First-principles data

compound; symmetry; functional; net magnetization [Bohr magnetons per atom]
Au5Er; No. 216; HSEsol; 0.5